Simulation summary

Task: estimate the PBEsol result for a Se-for-Te substitution (Se_Te) in CrSc6Te2 in P-62m (on 1 of 6 sublattice sites).
Answer: substitutional energy -0.47 eV

Task: estimate the MACE-MPA-0 (machine-learned potential) result for a Ga-for-B substitution (Ga_B) in Mn2YB2 in I4/mmm (on 1 of 10 sublattice sites).
Answer: substitutional energy 0.92 eV

Q: What does TASK give for Pd3U3Sb4 in I-43d?
A: The largest local magnetic moment (spin contribution) is 2.212 μB.

Q: What does rVV10 give for Sn2NbS4Se2 in C2/m?
A: The N(E) within ~0.4 eV of EF is 0.360 states/eV per atom.